We ran optB86b-vdW on a bilayer of HfSSe (S-Hf-Se from the bottom) on HfSSe (Se-Hf-S from the bottom) in AcB BaC stacking (anion positions in capital letters, lowest atomic plane first) (remark: not checked against measurements; sensitive to the choice of valence shells) and found that its relative stacking energy, referenced to AcB CbA is 50.10 meV per unit cell and its d_int (distance between the layers' facing atomic planes) is 3.496 Å. We ran r2SCAN+rVV10 on a bilayer of BiTeCl (Te-Bi-Cl from the bottom) on BiTeCl (Cl-Bi-Te from the bottom) midway between AcB CbA and AcB AcB stacking (anion positions in capital letters, lowest atomic plane first) (remark: not checked against measurements) and found that its relative stacking energy, referenced to AcB CbA is 15.50 meV per unit cell and its d_int (distance between the layers' facing atomic planes) is 3.482 Å. We ran optB86b-vdW on a bilayer of SnSSe (S-Sn-Se from the bottom) on SnSSe (Se-Sn-S from the bottom) in AcB BaC stacking (sites lettered from the bottom, anions in capitals) (remark: not checked against measurements; sensitive to the choice of valence shells) and found that its relative stacking energy, referenced to AcB CbA is 72.60 meV per unit cell and its d_int (distance between the layers' facing atomic planes) is 3.661 Å.